{"formula": "YFe4Sn6(001) surface", "sg": "I-42m", "case": "9.4 Å film", "xc": "PBEsol", "WF [eV]": 4.56}
{"formula": "Nb2Se(100) surface", "sg": "C2/m", "case": "13.9 Å film", "xc": "r2SCAN+SOC", "WF [eV]": 3.95}
{"formula": "Ga2SbS4", "sg": "I4/m", "case": "(100) surface, 7.2 Å film", "xc": "rev-vdW-DF2", "WF [eV]": 5.61}
{"formula": "CoNiCu(100) surface", "sg": "P4/nmm", "case": "3.7 Å film", "xc": "r2SCAN+SOC", "WF [eV]": 4.31}
{"formula": "Hf2Ga2Al(100) surface", "sg": "Fdd2", "case": "7.0 Å film", "xc": "HSE06", "WF [eV]": 4.00}
{"formula": "Ni2SeTe2(001) surface", "sg": "P-1", "case": "5.0 Å film", "xc": "r2SCAN+rVV10", "WF [eV]": 4.97}
{"formula": "V3Mo(010) surface", "sg": "Cmcm", "case": "12.6 Å film", "xc": "HSE06", "WF [eV]": 4.80}
{"formula": "LaAu2ZnAl2(11-20) surface", "sg": "P-3m1", "case": "8.8 Å film", "xc": "WC", "WF [eV]": 3.66}
{"formula": "YGe(100) surface", "sg": "Pnma", "case": "11.8 Å film", "xc": "HSE06", "WF [eV]": 2.32}
{"formula": "OsTlOCl4", "case": "P substitutional on O in a sheet, 1 in 4", "xc": "r2SCAN", "WF [eV]": 6.57}
{"formula": "GaP", "sg": "R-3m", "case": "(0001) surface, 12.7 Å film", "xc": "r2SCAN", "WF [eV]": 4.61, "lab value": "GaP (F-43m): work function 4.8 eV"}
{"formula": "Ta2NiS4", "sg": "P-3m1", "case": "two-dimensional crystal, 2 layers", "xc": "rVV10", "WF [eV]": 5.76}
{"formula": "SrIr2As2(100) surface", "sg": "I4/mmm", "case": "8.1 Å film", "xc": "r2SCAN", "WF [eV]": 3.84}
{"formula": "Ta5Te2", "sg": "I4/mmm", "case": "two-dimensional crystal, 1 layer", "xc": "rMS-RPBEl", "WF [eV]": 3.71}
{"formula": "WAlO4(010) surface", "sg": "Cmmm", "case": "6.6 Å film", "xc": "LDA", "WF [eV]": 5.66}
{"formula": "Sc6IrAg5(010) surface", "sg": "Cmmm", "case": "7.1 Å film", "xc": "PBEsol", "WF [eV]": 3.72}